Computed values

compound & case & functional & remark & IIR per cell (in-plane, x + y) [km/mol] \\
\hline
SiO2(101) (α-cristobalite, 4.9 single silanols/nm²) & band of the S-H stretch of weakly hydrogen-bonded SH bonded to Mo (one mode per cell) at the reacting site after the step O-MoOCl3* + H2S → O-MoOCl2(SH)* + HCl (earlier: MoOCl4 binds at O-H and loses Cl as HCl), 1.6 nm² cell & GGA-PBEsol & not checked against measurements; the product may have lower forms; rough, from few k-points & 17 \\